{"compound": "initially adsorbate-free Mo(110) slab with Cl added at an areal density of 3.6 nm⁻²", "system": "recoil ejection of MoCl from the surface, kick along the outward normal to the group MoCl as a whole with ligands that it shared with its neighbours, which has 10 Mo-Mo and 2 Cl-Mo bonds to the surface and whose Mo lies 1.92 Å below the highest atom, 0.84 nm² cell at 0 K", "method": "RPBE on r2SCAN geometries", "remark": "the same calculation in r2SCAN missed its lab check on differences between elements' cohesive energies", "frozen-atom removal energy (to take neutral MoCl far away with every atom frozen) [eV]": 7.74}
{"compound": "a-HfO₂ with an areal OH density of 6.7 nm⁻²", "system": "recoil ejection of Hf(OH) from the surface, outward momentum normal to the surface imparted to the entire Hf(OH) moiety, attached via 5 Hf–O bonds with its Hf lying 3.64 Å beneath the topmost atom, 1.19 nm² simulation cell, 0 K", "method": "r2SCAN", "remark": "not checked against measurements; a learned potential made the glass", "frozen-atom removal energy (to take neutral Hf(OH) far away with every atom frozen) [eV]": 19.89}
{"compound": "H-passivated Si(111) (one H per top Si) with 10.4 per nm² of supplementary H", "system": "recoil ejection of H from the surface, T = 0 K, cell area A = 1.15 nm², outward recoil ⊥ surface, outermost H bound to 1 surface Si", "method": "r2SCAN+rVV10 on r2SCAN geometries", "remark": "the same calculation in r2SCAN missed its lab check on differences between elements' cohesive energies", "frozen-atom removal energy (to take neutral H far away with every atom frozen) [eV]": 3.67}
{"compound": "initially adsorbate-free Cu(111) slab with Cl added at an areal density of 9.1 nm⁻²", "system": "recoil ejection of Cu from the surface, outward kick perpendicular to the surface on the Cu atom (9 Cu-Cu plus 3 Cu-Cl surface bonds, 1.60 Å below the top atom), 0.66 nm² supercell at 0 K", "method": "PBEsol on r2SCAN geometries", "remark": "the same calculation in r2SCAN missed its lab check on differences between elements' cohesive energies", "frozen-atom removal energy (to take neutral Cu far away with every atom frozen) [eV]": 4.86}
{"compound": "dimerized Si₀.₅Ge₀.₅(100) (2×1) precovered with one H per dimer atom and loaded with an additional 2.4 HF per nm²", "system": "recoil ejection of SiH2 from the surface, outward momentum normal to the surface imparted to the entire SiH₂ moiety, attached via 2 Si–Ge bonds with its Si lying 2.95 Å beneath the topmost atom, 1.22 nm² simulation cell, 0 K", "method": "r2SCAN", "remark": "not checked against measurements", "frozen-atom removal energy (to take neutral SiH2 far away with every atom frozen) [eV]": 4.76}
{"compound": "initially bare TiN(100), then modified (N replaced by 3 F: 1.4 per nm²)", "system": "recoil ejection of F from the surface, kick along the outward normal to the F atom, which has 5 F-Ti bonds to the surface and lies 2.01 Å below the highest atom, 0.71 nm² cell at 0 K", "method": "PBEsol on r2SCAN geometries", "remark": "not checked against measurements", "frozen-atom removal energy (to take neutral F far away with every atom frozen) [eV]": 5.93}
{"compound": "initially adsorbate-free W(110) slab with F added at an areal density of 7.1 nm⁻²", "system": "recoil ejection of WF2 from the surface, kick along the outward normal to the group WF2 as a whole with ligands that it shared with its neighbours, which has 10 W-W and 3 F-W bonds to the surface and whose W lies 1.55 Å below the highest atom, 0.85 nm² cell at 0 K", "method": "r2SCAN", "remark": "this method missed its lab check on differences between elements' cohesive energies", "frozen-atom removal energy (to take neutral WF2 far away with every atom frozen) [eV]": 12.58}
{"compound": "initially bare Ge(100), with buckled dimers (p(2×2)), then modified (added HCl: 1.6 per nm²)", "system": "recoil ejection of H from the surface, kick along the outward normal to the H atom, which has 1 H-Ge bond to the surface and lies 0.51 Å below the highest atom, 1.28 nm² cell at 0 K", "method": "PBEsol on r2SCAN geometries", "remark": "the same calculation in r2SCAN missed its lab check on differences between elements' cohesive energies", "frozen-atom removal energy (to take neutral H far away with every atom frozen) [eV]": 3.12}